First-principles data

Compound	Symmetry	Case	Method	Remark	Result	experimental value
GeSb<sub>2</sub>O<sub>6</sub>	P312	-	r2SCAN+rVV10	-	mass per unit volume 6.21 g/cm^3; energy above the lowest-energy combination of other phases 100 meV/atom; cohesive energy of the solid 4.55 eV per atom	-
Sr9Mg4Sb9	Pbam	-	r2SCAN	-	mass per unit volume 4.44 g/cm^3; energy above the lowest-energy combination of other phases 24 meV/atom; cohesive energy of the solid 3.20 eV per atom; DOS at E<sub>F</sub> 0.30 per eV per atom	-
ThSi<sub>2</sub>	P6/mmm	-	r2SCAN+rVV10	-	ΔH<sub>f</sub> -0.65 eV per atom	formation enthalpy -174.1 kJ/mol (hexagonal, 298 K)
Mg<sub>3</sub>VS<sub>4</sub>	Cmmm	neutral vanadium vacancy, at the V-rich extreme	r2SCAN	-	defect formation energy 1.68 eV	-
Chevrel-phase Mo<sub>3</sub>S<sub>4</sub>(10-11) slab	-	slab: large	BEEF-vdW, on RPBE's structures	-	adsorption energy ΔE_H calculated with the BEEF-vdW functional 0.18 eV	-
Pb<sub>8</sub>Tb<sub>18</sub>ZnI<sub>18</sub>	P-3m1	-	r2SCAN+rVV10	4f moments left out	largest atomic magnetic moment 0.26 Bohr magnetons; magnetisation μ<sub>0M</sub> 0.01 T	-
Sm<sub>5</sub>NiBi<sub>2</sub>(100) slab	I4/mcm	-	r2SCAN	-	γ<sub>surf</sub> 0.68 J/m2	-
AgHf8C4Br8	P-3m1	-	PBEsol	-	mass per unit volume 8.84 g/cm^3; energy above the lowest-energy combination of other phases 116 meV/atom; DOS at E<sub>F</sub> 0.40 per eV per atom	-
CoGeTeO6	Cmm2	-	r2SCAN+U	-	V/N 10.4 A^3/atom	-
KSc4Zr4Nb2C9F2	R3m	-	r2SCAN+rVV10	-	mass per unit volume 5.37 g/cm^3; energy above the lowest-energy combination of other phases 35 meV/atom; cohesive energy of the solid 7.00 eV per atom; DOS at E<sub>F</sub> 0.13 per eV per atom	-
Cs<sub>24</sub>O<sub>7</sub>Te<sub>4</sub>	Pm	-	r2SCAN+rVV10	-	net spin moment 0.00 μB per atom	-
InAlSiS<sub>4</sub>	I222	-	r2SCAN	-	calculated E<sub>g</sub> 3.08 eV	-